[PET-OMat-S (machine-learned potential)] MgZn3Zr4Rh4 (I4mm), -1.6% uniaxial strain along [001]: mean atomic volume = 17.0 A^3/atom
[PBEsol on HSE06 bands + SOC] YAuS2 (R-3m): orientation-averaged electron mobility at room temperature = 33.46 cm² V⁻¹ s⁻¹, electron mobility in the ab plane at room temperature = 32.02 cm² V⁻¹ s⁻¹, electron mobility along the c axis at room temperature = 36.35 cm² V⁻¹ s⁻¹, 300 K hole mobility μp, avg. over crystal directions = 69.22 cm² V⁻¹ s⁻¹, μh,ab (300 K) = 54.18 cm² V⁻¹ s⁻¹, hole mobility along the c axis at room temperature = 99.30 cm² V⁻¹ s⁻¹
[PET-OMAD-S (machine-learned potential)] Mo2ZnC (P-6m2) (remark: without LO-TO splitting): highest Γ-point phonon frequency = 678 cm⁻¹
[DFT-r2SCAN] NbMoCu (P4/nmm) (remark: without LO-TO splitting): highest Γ-point phonon frequency = 254 cm⁻¹